Computed values

At the DFT (r2SCAN) level, a substitutional Al impurity at the Ge site (AlGe) in tetragonal GeRh₄TiZn₂ in P4/mmm (substitution level 1/4) shows a substitution energy E_sub of -1.5 eV.
According to MACE-MPA-0 (machine-learned potential), a neutral La-on-Ba antisite in Ba2LaRuO6 in P-1 (30-atom cell, from the pure elements) (remark: not the ground state) has a defect formation energy of -1.5 eV.
According to PET-MAD-S 1.6 (machine-learned potential), Mg3Y3Hg3TlIn2 in Imm2 has a formation energy of -0.4 eV atom⁻¹.
At the DFT (r2SCAN) level, a rhombohedral Au₃BaSi(11-20) slab in R3m (6.8 Å thin film) (remark: doubtful: the cells may differ in a second way, such as a distortion that only some of them made, so their differences needn't come from the stated change) shows an E_surf of 0.8 J/m2.